When the (0 1 0) face of PtRbCs₅Te₂ (Amm2) (slab: large) is calculated with the study of adsorption in HSE06 (starting from r2SCAN+rVV10's structures), the adsorption energy of H by HSE06 is -0.32 eV.
We ran r²SCAN on tetragonal Bi₂Pd and found that its shear modulus is 13 GPa and its Young's modulus is 37 GPa.
When BaY2F8 (C2/m) is calculated with G₀W₀@r2SCAN, the computed band gap by G0W0 is 11.57 eV.
We ran r²SCAN on Ag5Cu2I8 (P-42m) and found that its volume is 34.2 Å³ per atom.
We ran r²SCAN on the (0 0 1) face of Ni₁₁Zr₃₆YN₁₂ (Pmm2) (treated as non-magnetic) and found that its surface energy is 1.91 J/m².
When Ba₂O₃ (P4/nmm) is calculated with the study of doping limits (r2SCAN, against HSE06's band edges), the p-type doping limit above the valence-band top is -0.04 eV and the n-type doping limit below the conduction-band bottom is 1.55 eV.
When Nb₄CuNa₃O₁₂ (R3̄) is calculated with HSE06, the computed band gap is 2.62 eV.
We ran r²SCAN on RbHf12B27 (P6/mmm) and found that its computed band gap is 0.00 eV.
When the (11-20) surface of Ca3MoO6 (R-3) is calculated with band alignment (HSE06, as a correction to r2SCAN+rVV10) (remark: from the mean of two faces 0.7 eV apart; about 0.6 eV more on a face of like energy), the barrier for electrons from GaAs by HSE06 at the most stable face is 1.69 eV.
We ran r²SCAN on GaZr₃ (Pmma) and found that its energy of formation is -0.32 eV per atom.
When Y2BiSb (P4/mmm) is calculated with r²SCAN, the bulk modulus is 61 GPa.
When In₂O₅C (Pbam) is calculated with r²SCAN, the volume is 12.5 Å³ per atom.
We ran r2SCAN+rVV10 on TaCuSe₂ (Pnnm) and found that its energy of formation is -0.61 eV per atom.
When Zn₂CdSe₃ (Cc) is calculated with DD-RSH-CAM with spin-orbit coupling, the computed band gap is 2.51 eV.
We ran r2SCAN+rVV10 on SrSmInSeS3 (Pnma) and found that its bulk modulus is 67 GPa.
When tantalum diantimonide (C2/m) is calculated with r²SCAN, the shear modulus is 79 GPa and the Young's modulus is 190 GPa.
When GaCa₃NaAs₂Te₂ (P2₁/c) is calculated with HSE06, the computed band gap is 1.90 eV.
When the (0001) face of Mo₂Ge₂C (P6₃/mmc) is calculated with r²SCAN, the work function is 5.66 eV.
When MgCa₃Te₄O₁₆ (P2) is calculated with r²SCAN, the density is 4.76 g/cm³, the energy above competing phases is 26 meV/atom and the cohesive energy is 4.49 eV/atom.
We ran r²SCAN on zinc-blende boron antimonide and found that its energy of formation is 0.30 eV per atom.
When CaSc8Pt10 (I4/m) is calculated with r²SCAN, the shear modulus is 34 GPa and the Young's modulus is 92 GPa.
We ran r²SCAN on the (1 0 3) face of Rh₂SmGe₂ (I4/mmm) and found that its work function is 4.25 eV.
When the (2 1 1) face of B2 NiMn (Pm3̄m) is calculated with r²SCAN, the work function is 4.23 eV.
We ran HSE06 on K6Li5TlBa5Zn6GeF36 (Cm) and found that its computed least direct gap is 5.26 eV.
We ran band alignment (HSE06, as a correction to r2SCAN) on the (1 2 1) face of Al₄GdNd₃O₁₂ (Pm) (remark: 4f levels left out) and found that its barrier for electrons from cubic SiC by HSE06 is 2.14 eV, its barrier for holes from cubic SiC by HSE06 is 1.23 eV and its limiting barrier from cubic SiC by HSE06 at the most stable face is 1.23 eV.
We ran r²SCAN on NiY₃ (C2/m) and found that its bulk modulus is 49 GPa.
When Be₄ZnO₅ (I4̄) is calculated with r²SCAN, the density is 3.93 g/cm³, the energy above competing phases is 58 meV/atom and the cohesive energy is 5.74 eV/atom.
When BeZnMg₂Te₄ (I4̄) is calculated with r2SCAN+rVV10, the energy of formation is -0.74 eV per atom.
We ran r²SCAN on titanium monoboride (Cmcm) and found that its mean surface energy of the equilibrium shape is 2.65 J/m², its share of the equilibrium shape on its main form of face is 49 %, its flatness of the equilibrium shape is 1.3, its elongation of the equilibrium shape is 1.03, its sphericity of the equilibrium shape is 0.89 and its formation energy of a 5 nm particle is -0.652 eV per atom.
We ran r²SCAN on Cu6SbAsS8 (P-42m) and found that its energy of formation is -0.30 eV per atom.
When Zr2Ni2Cu5 (C2/m) is calculated with r2SCAN, quasi-harmonic to first order, the mean linear thermal expansion at 300 K by r2SCAN is 11.6 10⁻⁶/K, the mean linear thermal expansion from 300 to 1000 K by r2SCAN is 12.2 10⁻⁶/K, the mean Grüneisen parameter at 300 K by r2SCAN is 1.89 and the thermal pressure coefficient at 300 K by r2SCAN is 5.55 MPa/K.
We ran HSEsol on AlSrLiN₂ (P2/m) and found that its net moment is 0.00 μB per atom.